{"compound": "ordered HgMo0.5W0.5O4", "space_group": "C2", "method": "r²SCANh", "remark": "doubtful: it includes the strain energy of another functional's geometry", "mixing energy relative to HgWO4 and HgMoO4 in the C2/c structure [meV atom⁻¹]": -0.491}